DFT results

r²SCAN run on Pt2SSe3, freestanding sheet (remark: doubtful) finished: electron affinity (EA) = 4.61 eV